## Mg2HgZnS4 (space group R3m, rhombohedral), R3m configuration, 10% heteroatomic pairs
r²SCAN results
energy relative to the R3m order with 20% unlike pairs: -0.181 meV/atom

## Ge4SSeTe2 (space group R3m, rhombohedral), R3m configuration, 40% heteroatomic pairs
r²SCAN results
energy relative to the R3m order with 20% unlike pairs: -2.291 meV/atom

## MgCdHg2Se4 (space group R3m, rhombohedral), R3m configuration, 10% heteroatomic pairs
r²SCAN results
energy relative to the R3m order with 20% unlike pairs: -0.933 meV/atom

## Al5N2PAs2 (space group R3m, rhombohedral), R3m configuration, 30% heteroatomic pairs
GGA-PBEsol results
energy relative to the R3m order with 20% unlike pairs: -0.915 meV/atom

## Cd2HgZn2Te5 (space group R3m, rhombohedral), R3m configuration, 30% heteroatomic pairs
SG4 results
remark: doubtful: it includes the strain energy of another functional's geometry
energy relative to the R3m order with 20% unlike pairs: -0.370 meV/atom

## ScIn2Al2N5 (space group R3m, rhombohedral), R3m configuration, 10% heteroatomic pairs
r²SCAN results
energy relative to the R3m order with 20% unlike pairs: -3.428 meV/atom

## Pb4SSe2Te (space group R-3m, rhombohedral), R3m configuration, 40% heteroatomic pairs
GAM results
remark: doubtful: it includes the strain energy of another functional's geometry
energy relative to the R3m order with 20% unlike pairs: -0.297 meV/atom